Calculated properties

crystal; symmetry; theory; remark; result
BaVF₆; R3̄m, no. 166; HSE06; doubtful; harmonic mean of the directional hole effective masses 6.664 m_0
SnBiO2Cl; I4mm; r2SCAN+rVV10; -; harmonic mean of the directional hole effective masses 2.475 m_0
Cu₃PO₄; P3̄m1, no. 164; SG4; doubtful; harmonic mean of the directional hole effective masses 2.412 m_0
ordered Hf₀.₅Zr₀.₅CoAs; P4̄m2, no. 115; r2SCAN+rVV10; -; harmonic mean of the directional hole effective masses 1.186 m_0
MgBeGe2As4; I-4; rVV10; -; harmonic mean of the directional hole effective masses 0.112 m_0
Mg₅ZnSSe₂Te₃; Pm, no. 6; r2SCAN+D4; -; harmonic mean of the directional hole effective masses 0.707 m_0
Sr3SSe2; P-3m1; r2SCAN; -; harmonic mean of the directional hole effective masses 0.535 m_0
SrGaPO; P3m1, no. 156; r2SCAN; -; harmonic mean of the directional hole effective masses 0.272 m_0
VFe4AlSi2; R-3m; LDA; doubtful: the gap is so narrow that the bands may be inverted; harmonic mean of the directional hole effective masses 0.330 m_0
MgCd₂S₂Te; P3m1, no. 156; r2SCAN; -; harmonic mean of the directional hole effective masses 0.318 m_0
Al₄SnAs₂Se; I4̄2m, no. 121; PBEsol; -; "harmonic mean of the directional hole effective masses 0.348 m_0; G_VRH 30.94 GPa; VRH Young's modulus 79.22 GPa; elastic modulus C11 87.61 GPa; elastic modulus C12 47.77 GPa; elastic modulus C13 45.38 GPa"
K₂LiI₂Br; Immm, no. 71; r2SCAN; -; harmonic mean of the directional hole effective masses 1.355 m_0